First-principles data

| Crystal | Space group | System | Functional | Result |
|---|---|---|---|---|
| TlHoSe2 | R-3m | electron carriers | r²SCAN+SOC | (S²σ/τ)_max at room temperature subject to abs(S) ≥ 100 μV/K 21 ×10¹⁰ W/(m K² s) |
| Ca2Si | Fm-3m | at 300 kelvin | r2SCAN | median phonon MFP for thermal transport 39 nm; median speed of heat-carrying phonons 3.8 km/s; median τ of heat-carrying phonons 9.4 ps |